formula & space group & functional & ΔE$_{f}$ [eV per atom] \\
\hline
Ta$_{14}$WIr & Cmmm & r2SCAN meta-GGA & -0.1 \\
NdMn$_{2}$Si$_{2}$ & I4/mmm & r2SCAN meta-GGA & -0.6 \\
Pt$_{3}$Ag$_{5}$ & C2/m & r2SCAN meta-GGA & 0.0 \\
SrPu$_{2}$O$_{8}$ & C2/m & r2SCAN meta-GGA & -2.5 \\
Ag2CuCl2F & Cmc21 & r2SCAN+rVV10 & -0.8 \\
Sc6Rh5Zn & Immm & r2SCAN meta-GGA & -0.9 \\
Bi$_{2}$Cu$_{2}$O$_{2}$TeS & P4mm & r2SCAN meta-GGA & -0.7 \\
Sr$_{5}$Cu & Cm & r2SCAN meta-GGA & 0.0 \\
La2RuGe3 & Fmmm & r2SCAN meta-GGA & -0.8 \\
Cs$_{4}$KCr$_{3}$Cl$_{12}$ & I4/mmm & r2SCAN+U+rVV10 & -1.9 \\
Mo2Al8Si & C2/m & r2SCAN meta-GGA & -0.2 \\
PbCuInCl$_{6}$ & P$\bar{3}$1c & r2SCAN+rVV10 & -1.2 \\